r2SCAN meta-GGA gives Pd$_7$Cu$_4$In intermetallic (space group #2) an a-axis length of 4.735 angstrom, a b-axis lattice constant of 5.446 angstrom and a length of lattice vector c of 7.187 angstrom.
r2SCAN meta-GGA predicts that Ge substituting for P in Zn2PN3 (space group Cmc21) (1 in 6) has an a-axis length of 9.376 angstrom, a b-axis lattice constant of 5.473 angstrom, a length of lattice vector c of 4.973 angstrom, an average distance from the dopant site to its 4 nearest neighbors of 1.837 angstrom and a relative change in volume per atom of 1.844 %.
r2SCAN meta-GGA predicts that Li substituting for Al (6-fold site) in Cu2Al3 (space group P-3m1) (1 in 18) has an a-axis length of 4.119 angstrom, a length of lattice vector c of 4.928 angstrom, an average distance from the dopant site to its 6 nearest neighbors of 2.509 angstrom and a relative change in volume per atom of -0.371 %.
r2SCAN meta-GGA predicts that Sn substituting for Zr in ScHfZr2N (space group P2/m) (1 in 12) has an a-axis length of 4.397 angstrom, a b-axis lattice constant of 4.598 angstrom, a length of lattice vector c of 4.683 angstrom, an average distance from the dopant site to its 2 nearest neighbors of 2.553 angstrom and a relative change in volume per atom of 0.569 %.
r2SCAN meta-GGA gives a selenium-on-tellurium substitution (Se$_{Te}$) in La$_6$IrTe$_2$ (lanthanum iridium telluride) (space group #157) (substituted fraction x = 1/6) an a-axis length of 8.808 angstrom, a length of lattice vector c of 4.079 angstrom, an average distance from the dopant site to its 9 nearest neighbors of 3.316 angstrom and a relative change in volume per atom of -1.439 %.
r2SCAN meta-GGA predicts that a calcium-on-tantalum substitution (Ca$_{Ta}$) in TaAs (tantalum arsenide) (space group #109) (substituted fraction x = 1/18) has an a-axis length of 3.464 angstrom, a length of lattice vector c of 11.77 angstrom, an average distance from the dopant site to its 6 nearest neighbors of 2.714 angstrom and a relative change in volume per atom of 1.694 %.
r2SCAN meta-GGA gives Y$_4$ZnGa$_3$ intermetallic (space group #25) an a-axis length of 4.094 angstrom, a b-axis lattice constant of 4.278 angstrom and a length of lattice vector c of 10.93 angstrom.
r2SCAN meta-GGA gives Ga$_3$In$_4$Te$_6$Se (space group #2) an a-axis length of 4.307 angstrom, a b-axis lattice constant of 9.478 angstrom and a length of lattice vector c of 10.43 angstrom.